Relaxed structures from a DFT study of the etch step (*O)3Si(OH) + HF(g) → (*O)3SiF + H2O(g) (HF replacing OH) on amorphous SiO2 with 1.4 free OH per nm²

They can include metastable forms, forms that only their symmetry keeps from distorting, and reference structures, such as a clean host or a free molecule. Many lattices were held, and may come from another functional. Learned potentials proposed many of the starting structures, and made any amorphous part.

A slab (1 F, 9 H, 58 O and 29 Si atoms), relaxed in r2SCAN+rVV10 with the first 34 atoms held:
97
Lattice="12.0481 0 0 -0.1842 12.0409 0 0 0 25" pbc="T T F"
H 6.495 8.504 6
H 1.397 2.37 6.221
H 5.891 4.253 6.189
H 11.44 11.547 6.235
O 0.269 11.591 6.618
O 0.771 2.226 6.933
O 8.161 3.645 7.092
H 10.633 4.226 7.212
Si 6.606 3.958 7.436
Si 6.571 8.685 7.449
Si 0.771 0.764 7.654
O 7.192 10.182 7.744
H 2.94 4.14 7.884
Si 9.444 3.98 8.027
O 5.941 2.668 8.148
O 7.549 7.546 8.092
O 5.076 8.57 8.086
O 2.237 0.405 8.21
O 6.488 5.182 8.481
O 9.145 0.083 8.704
O 11.695 0.874 8.784
O 9.067 5.368 8.81
O 3.884 10.753 8.875
O 9.703 2.679 8.951
Si 7.654 6.183 8.968
Si 7.948 10.878 9.001
Si 3.326 0.06 9.347
Si 10.2 1.178 9.301
Si 4.285 9.267 9.312
O 8.806 9.659 9.647
O 2.968 8.441 9.835
O 6.863 11.426 10.101
O 5.329 9.28 10.562
O 2.308 11.819 10.685
Si 3.062 4.285 9.361
O 3.143 5.879 9.52
O 4.481 1.133 9.641
Si 5.376 2.458 9.632
O 4.429 3.692 10.031
O 1.835 3.62 10.2
O 7.363 6.402 10.545
O 6.694 2.373 10.578
Si 2.866 7.03 10.594
O 10.385 1.057 10.877
O 1.396 6.758 11.222
Si 9.116 9.487 11.257
O 9.152 3.203 11.585
O 10.56 10.098 11.61
O 11.817 3.175 11.736
Si 1.386 3.323 11.741
O 4.085 7.117 11.672
Si 7.044 11.565 11.704
Si 7.728 2.481 11.786
O 8.998 7.966 11.777
Si 10.495 2.296 11.922
Si 7.7 7.007 12.009
Si 5.022 8.424 11.959
O 7.969 10.312 12.08
Si 1.989 0.286 12.151
O 8.152 0.874 12.177
O 2.064 1.924 12.237
O 0.264 11.904 12.424
O 6.436 7.895 12.52
O 5.734 11.881 12.601
O 1.756 4.626 12.665
Si 1.156 6.161 12.723
Si 11.275 10.754 12.921
O 4.256 9.385 12.997
O 7.002 3.071 13.064
O 7.998 5.882 13.127
O 11.683 6.102 13.287
O 2.752 11.62 13.257
O 10.338 1.624 13.352
O 1.869 7.328 13.627
O 0.139 9.588 13.575
Si 9.154 0.538 13.922
O 10.054 11.31 13.885
Si 3.525 10.409 14.019
Si 6.163 0.048 14.262
Si 1.112 8.57 14.394
O 7.569 11.671 14.377
Si 7.313 2.712 14.624
Si 8.183 5.7 14.749
O 6.096 1.596 14.869
O 8.655 1.825 14.94
Si 11.356 6.297 14.904
O 2.393 9.534 14.857
O 4.763 11.154 14.853
O 9.738 6.104 15.066
O 7.661 4.192 15.219
O 0.01 7.75 15.32
H 9.898 2.574 15.647
O 7.207 6.676 15.589
H 7.464 7.594 15.695
O 0.06 5.195 15.796
H 11.648 4.351 15.941
F 10.624 2.93 16.158
